Calculated properties

transition-state theory on r²SCAN+rVV10 (no better than guessing on published processes) run on clean W(110) surface versus an a-SiO2 surface with 4.1 OH groups per nm², initial uptake of HfCl4 after the inhibitor butanoic acid (100 Pa; a full layer wherever it stays), precursor gas at 10 Pa (remark: this method missed its lab check on sticking probabilities; first steps on ideal surfaces, not a film's selectivity; one patch of a glass that a learned potential made; the limits are for a further step that takes 1 s or no time; the slab has a lower form; this approach missed its lab check on selectivity; uptake on SiO2 is rough; uptake on W(110) is rough) finished: lower bound on log10 of the ratio of uptake rates, W(110) to SiO2, at 150 °C = -5.7, lower bound on log10 of the ratio of uptake rates, W(110) to SiO2, at 250 °C = -8.0, lower bound on log10 of the ratio of uptake rates, W(110) to SiO2, at 350 °C = -5.2, upper estimate of log10 of the uptake rate on W(110) relative to SiO2 at 150 °C = 0.0, upper estimate of log10 of the uptake rate on W(110) relative to SiO2 at 250 °C = 7.9, upper estimate of log10 of the uptake rate on W(110) relative to SiO2 at 350 °C = 7.1